Calculated properties

Calculations on Rh₄Ni₃SrO₁₂ [Im-3, cubic] with r²SCAN+U yield a Sr 4d projected DOS at the Fermi level (states/eV per Sr atom) of 0.023, a Ni 3d projected DOS at the Fermi level (states/eV per Ni atom) of 0.22, a Rh 4d projected DOS at the Fermi level (states/eV per Rh atom) of 0.73 and an O 2p projected DOS at the Fermi level (states/eV per O atom) of 0.28. With r2SCAN, we obtain for Zn₄Ir₃Ni [I4/mmm, tetragonal] a calculated energy gap including spin-orbit interaction of 0.00 eV. Calculations on AuZnF₅ [P-1, triclinic] with r²SCAN shifted to the HSE06 gap yield a refractive index at 589 nm in a direction 44° from the a axis of 1.52, a principal refractive index at 589 nm (axis inclined 45° to c) of 1.79 and an index of refraction at 589 nm along another principal axis inclined at 45° to c of 1.82. With r2SCAN, we obtain for Sn₄Ni₄Ca₃ [I-43m, cubic] an unscreened plasma energy of the conduction electrons of 2.70 eV, a lowest plasmon energy of 12.83 eV, a plasmonic FOM (−Re ε/Im ε) at 633 nm of 0.07, a fraction of incident sunlight absorbed by an opaque specimen of 46 %, a visible transmittance T_vis at a film thickness of 10 nm of 30 % and an avg. Im ε_inter for λ from 800 to 2500 nm of 31. Calculations on FeNiBaF₇ [Cc, monoclinic] with r²SCAN+U yield a largest sphere-integrated spin magnetisation of 4.02 μ_B and an energy by which the best altermagnetic configuration is favored over the best non-altermagnetic one of -0.9 meV per magnetic atom. Calculations on LuYSi2O7 [C2] with HSE06 yield a calculated minimum vertical gap between the valence and conduction bands of 6.57 eV and a calculated energy gap including spin-orbit interaction of 6.51 eV. With r2SCAN, we obtain for WV₃Hf₂ [R-3m, rhombohedral] an avg. Im ε_inter for λ from 800 to 2500 nm of 44. Calculations on sorensenite (Na₄Be₂SnSi₆O₁₈·2H₂O) with r2SCAN yield a formation energy of -2.5 eV atom⁻¹. With r2SCAN, we obtain for AlPt₂Zr₂ [P4/mbm, tetragonal] a Zr 4d projected DOS at the Fermi level (states/eV per Zr atom) of 0.73, a Pt 5d projected DOS at the Fermi level (states/eV per Pt atom) of 0.18 and an Al 3p projected DOS at the Fermi level (states/eV per Al atom) of 0.36. With r²SCAN+rVV10, we obtain for InYBr₄ [C2/m, monoclinic] a formation energy of -1.6 eV atom⁻¹. With r²SCAN+U+rVV10 shifted to the HSE06 gap, we obtain for MnPbLi₂I₆ [R3, rhombohedral] a refractive index in the long-wavelength limit of 2.25, a high-frequency relative permittivity of 5.07, a RI at 589 nm of 2.38, a long-wavelength birefringence of 0.004, a birefringence at a wavelength of 589 nm of 0.001 and a Vd of 12. Calculations on Cr₈Ta₃Ti [P3m1, trigonal] with r2SCAN yield an imaginary part of the interband dielectric function at 3 eV of 24 and an imaginary part of the interband dielectric function at 5 eV of 13. Calculations on calcite-type VBO3 [R-3c] with r²SCAN+U shifted to the HSE06 gap yield a direct absorption onset at α = 1 μm⁻¹ of 3.14 eV, a calculated onset energy in excess of the band gap Eg of 0.32 eV, a direct absorption onset at α = 10 μm⁻¹ of 3.50 eV, an optical absorption coefficient for vertical transitions at a wavelength of 589 nm of 0.00 per μm and a η_max of an ideal 0.5 μm thick solar cell (direct transitions only) of 3.3 %. With r²SCAN+rVV10, we obtain for PtTeBr₂ [P-1, triclinic] a Pugh ratio (K/G) of 1.84, a longitudinal speed of sound of 2.45 km s⁻¹, a shear sound velocity of 1.37 km s⁻¹, a mean sound velocity vm of 1.53 km s⁻¹, a Debye temperature (ΘD) of 152 K and a κL,min of 0.32 W/(m K). Calculations on Pt₉FeNb₂ [P4/mmm, tetragonal] with r2SCAN yield a DOS(EF) of 0.27 per eV per atom. With r2SCAN, we obtain for GaRh₂BaAs [I4mm, tetragonal] a mean net atomic charge of Ba from Bader analysis of 1.31 e, a mean net atomic charge of Rh from Bader analysis of -0.49 e, a mean net atomic charge of Ga from Bader analysis of 0.07 e and a mean net atomic charge of As from Bader analysis of -0.40 e.